Fe2CoSnN (space group P4/mmm, tetragonal) | LDA | density of states within about 0.4 eV of the Fermi level: 1.009 states/eV per atom | spin polarisation near the Fermi level: -11.16 % | largest spin moment on one atom: 1.316 μB